Computed values

| compound | system | method | final PKA distance d_final from its starting site [angstrom] |
|---|---|---|---|
| IGZO | recoil event initiated on the oxygen sublattice, layered, Ga/Zn-ordered, axes b < a < c, PKA bonded to 1 Ga and 3 In, 182-atom supercell, 0 K, recoil ~3° off [-100], 28° from the closest bond direction, impact parameter 1.1 Å to the In atom 2.0 Å ahead, single trajectory, recoil energy 22.6 eV | r2SCAN molecular dynamics | 2.0 |